DFT results

Formula; Symmetry; System; Functional; Remark; Result
orthorhombic ordered Sn0.5Ge0.5Te; Cmcm; -; r2SCAN+rVV10; -; V/N 29.6 Å3/atom
tetragonal Hf4CuZn; P4/mcc; Zn(Hf)⁰ defect, 24-atom cell, μ_i = μ_i(pure element); BEEF-vdW; doubtful: it includes the strain energy of another functional's geometry; energy of formation 0.28 eV
triclinic In3B2As4Sb; P1; Se(As) defect (site 2 of 4), 1 out of 16; r2SCAN; doubtful; ΔE_sub -0.05 eV
Pt2AgZn2; -; slab model of the (100) surface, ≈7-Å-thick layer, indices in the ordered crystal's lattice basis; MVS; -; vacuum work function 4.47 eV
tetragonal Ti2MoAl; P4/mmm; v(Mo)⁰ defect, 32-atom supercell; HSE06; -; average DOS within approximately ±0.4 eV of the Fermi level 0.534 states/eV per atom
orthorhombic Ca2Ag(110) surface; Pnma; film 5.3 angstroms in thickness; PBEsol; -; surface energy γ 0.59 J/m^2
orthorhombic Cd2HgO3(010) surface; Imm2; film 16.2 angstroms in thickness; SevenNet-0 (machine-learned potential); -; surface energy γ 0.60 J/m^2
hexagonal Zn2Mo3O8; P63mc; -; r2SCAN+rVV10; doubtful: this method may have relaxed the cell to another structure than the given one; formation energy -1.98 eV per atom
orthorhombic CaAu2SiS4; I222; -; HSE06; -; "photon energy at which the absorption coefficient reaches 10 μm⁻¹ 3.440 eV; reflectance R at λ = 589 nm 19.04 %; n(589 nm) 2.548; imaginary part of the refractive index at 589 nm 0.000; n(193 nm) 2.336; imaginary part of the refractive index at 193 nm 1.415"
monoclinic Ca2Mn2P2N(010) surface; C2/m; film 5.5 angstroms in thickness; PBEsol; -; "average DOS within approximately ±0.2 eV of the Fermi level 0.540 states/eV per atom; spin polarisation near the Fermi level 4.44 %; largest single-site spin moment (m_max) 1.398 Bohr magnetons"
trigonal ordered Al0.5Ga0.5N(11-20) surface; P3m1; film 7.9 angstroms in thickness; LDA; doubtful: it includes the strain energy of another functional's geometry; surface energy γ 2.33 J/m^2
MoSn4S10; C2/m; sheet, 1 layer; SevenNet-0 (machine-learned potential); doubtful: it includes the strain energy of another functional's geometry; formation energy -0.45 eV per atom
KMoPO5Cl; P4/nmm; (100) surface, 9.7 Å film; HSE06; -; surface energy γ 0.45 J/m^2
SrAgBi; R-3m; (11-20) surface, 10.0 Å film; PBEsol; -; "mean NN distance 3.027 Å; vertical distance between the film's topmost and bottommost nuclei 8.134 Å; shortest nearest-neighbor distance 2.854 Å"
VMn2Al5; I4/mmm; -; PBEsol; -; "aggregate shear-wave velocity V_S 4.510 km/s; Debye temperature (elastic) 622.7 K"
monoclinic ordered ZnS0.5Se0.5; Cm; v(Se)⁰ defect (site 2 of 4), 32-atom cell, μ_i = μ_i(pure element); r2SCAN; -; energy of formation 3.90 eV